Calculated properties

1. a-InGaO (In:Ga = 2:1), O atom (neighbours Ga at 1.85 Å (which has 4 O), In at 2.08 Å (5 O), In at 2.31 Å (5 O); 2.19 Å from the defect) at an O vacancy (charge +2; the missing O was bonded to 2 In and 2 Ga; nearest metals In at 2.1 Å, Ga at 2.2 Å, In at 2.2 Å, Ga at 2.5 Å and Ga at 3.7 Å): r2SCAN with a full core hole (remark: such values missed their lab check; a learned potential made the glass) shift in the O K-edge absorption threshold with respect to the same atom without the defect -0.78 eV, O K-edge absorption centroid shift relative to the same atom without the defect -0.15 eV
2. a-GaZnO (Ga:Zn = 1:1), O atom (neighbours Ga at 1.89 Å (which has 4 O), Ga at 1.94 Å (5 O), Zn at 1.99 Å (3 O), Zn at 2.18 Å (4 O); 2.5 Å from the defect) at an O vacancy (charge 0; the missing O was bonded to 1 Ga and 3 Zn; nearest metals Zn at 1.5 Å, Ga at 1.7 Å, Zn at 1.8 Å, Zn at 2.5 Å and Ga at 3.3 Å): r2SCAN with half a core hole (remark: such values missed their lab check; a learned potential made the glass) shift in the O K-edge absorption threshold with respect to the same atom without the defect -0.11 eV, O K-edge absorption centroid shift relative to the same atom without the defect -0.09 eV
3. a-InZnO (In:Zn = 1:1), O atom (of a hydroxyl; neighbours Zn at 2.18 Å (which has 5 O), In at 2.24 Å (5 O), In at 2.25 Å (5 O); H at 0.986 Å; 0.99 Å from the defect) at interstitial H (charge +1; as a hydroxyl; nearest metals Zn at 2.3 Å, Zn at 2.3 Å, Zn at 2.6 Å, In at 2.6 Å and In at 2.8 Å): LAK with a full core hole on r2SCAN geometries (remark: such values missed their lab check; a learned potential made the glass) shift in the O K-edge absorption threshold with respect to the same atom without the defect 1.82 eV, O K-edge absorption centroid shift relative to the same atom without the defect 1.15 eV
4. InGaZnO4 quenched into the amorphous state at 270 K ps⁻¹, hydroxyl's O at interstitial H (charge +1): r2SCAN with half a core hole (remark: such values missed their lab check; a learned potential made the glass; some sites include a lasting rearrangement of the glass) O K-edge absorption onset shift relative to the same atom without the defect, maximum over 36 sites 2.95 eV, spread (1 s.d.) of the X-ray absorption onset shift at the oxygen K edge among 36 sites 0.44 eV, mean shift of the O K-edge absorption onset for the 7 sites coordinated by 2 In and 1 Zn, relative to the same atom in the defect-free structure 1.97 eV, mean shift of the O K-edge absorption onset for the 4 sites coordinated by 1 In and 1 Ga, relative to the same atom in the defect-free structure 2.21 eV, O K-edge NEXAFS onset shift from the defect-free reference at the same atom, averaged over 6 sites with 1 In, 1 Ga and 1 Zn nearest neighbors 2.08 eV, mean shift of the O K-edge absorption onset for the 6 sites coordinated by 1 In and 2 Zn, relative to the same atom in the defect-free structure 2.03 eV